iron rhodium silicide Fe₂RhSi (space group P4mm, tetragonal) | DFT (r2SCAN) | wavelength of the dip in reflectivity: 470 nm | R at the reflectance dip: 49 %
Sr2MgRhZn6 (space group R-3m) | DFT (r2SCAN) | wavelength of the dip in reflectivity: 390 nm | R at the reflectance dip: 45 %
intermetallic TiTa₂Rh (space group P4mm, tetragonal) | DFT (r2SCAN) | wavelength of the dip in reflectivity: 390 nm | R at the reflectance dip: 46 %
intermetallic Ba₂Mg₄ZnIn₃ (space group P4̄m2, tetragonal) | DFT (r2SCAN) | wavelength of the dip in reflectivity: 520 nm | R at the reflectance dip: 45 %
YRhBi (space group F-43m) | DFT (r2SCAN) | wavelength of the dip in reflectivity: 570 nm | R at the reflectance dip: 32 %
ScHfAl (space group I4mm) | DFT (r2SCAN) | wavelength of the dip in reflectivity: 430 nm | R at the reflectance dip: 47 %
strontium silver manganese oxide SrAg₃Mn₄O₁₂ (space group Im3̄, cubic) | r²SCAN+U | wavelength of the dip in reflectivity: 470 nm | R at the reflectance dip: 24 %
YCu2Si2 (space group P4/nmm) | DFT (r2SCAN) | wavelength of the dip in reflectivity: 610 nm | R at the reflectance dip: 49 %
Ba2Ag4Sn3Ge (space group P-4m2) | DFT (r2SCAN) | wavelength of the dip in reflectivity: 510 nm | R at the reflectance dip: 34 %
intermetallic Zr₃Mn₂Cu (space group P4/mmm, tetragonal) | DFT (r2SCAN) | wavelength of the dip in reflectivity: 400 nm | R at the reflectance dip: 41 %
intermetallic Sr₂PtGa₄Sn₂ (space group I4/mmm, tetragonal) | DFT (r2SCAN) | wavelength of the dip in reflectivity: 570 nm | R at the reflectance dip: 56 %
intermetallic Ti₉In₂Ga (space group P4/mmm, tetragonal) | DFT (r2SCAN) | wavelength of the dip in reflectivity: 480 nm | R at the reflectance dip: 47 %
intermetallic CaZrZn₁₇ (space group R3m, rhombohedral) | DFT (r2SCAN) | wavelength of the dip in reflectivity: 580 nm | R at the reflectance dip: 58 %
strontium indium oxide Sr₆In₂O (space group Fm3̄m, cubic) | DFT (r2SCAN) | wavelength of the dip in reflectivity: 520 nm | R at the reflectance dip: 43 %
zirconium palladium telluride ZrPd₆Te (space group P4/mmm, tetragonal) | DFT (r2SCAN) | wavelength of the dip in reflectivity: 720 nm | R at the reflectance dip: 46 %
intermetallic Ru₅Ir (space group P6̄2m, hexagonal) | DFT (r2SCAN) | wavelength of the dip in reflectivity: 400 nm | R at the reflectance dip: 70 %
lanthanum rhodium silicide LaRhSi (space group P2₁3, cubic) | DFT (r2SCAN) | wavelength of the dip in reflectivity: 420 nm | R at the reflectance dip: 43 %
intermetallic Sc₂HfCu₃ (space group Cmmm, orthorhombic) | DFT (r2SCAN) | wavelength of the dip in reflectivity: 460 nm | R at the reflectance dip: 33 %
platinum silver germanide Pt₂AgGe₄ (space group C2/m, monoclinic) | DFT (r2SCAN) | wavelength of the dip in reflectivity: 440 nm | R at the reflectance dip: 51 %
intermetallic Ba₃Mg₇Zn₂ (space group R3̄m, rhombohedral) | DFT (r2SCAN) | wavelength of the dip in reflectivity: 420 nm | R at the reflectance dip: 60 %
intermetallic TiNbVSn (space group F4̄3m, cubic) | DFT (r2SCAN) | wavelength of the dip in reflectivity: 620 nm | R at the reflectance dip: 49 %
titanium copper carbide Ti₈CuC₄ (space group C2/m, monoclinic) | DFT (r2SCAN) | wavelength of the dip in reflectivity: 500 nm | R at the reflectance dip: 38 %
yttrium boride YB (space group Cmcm, orthorhombic) | r²SCAN+rVV10 | wavelength of the dip in reflectivity: 400 nm | R at the reflectance dip: 30 %
rock-salt HoSb | r²SCAN+rVV10 | wavelength of the dip in reflectivity: 450 nm | R at the reflectance dip: 38 %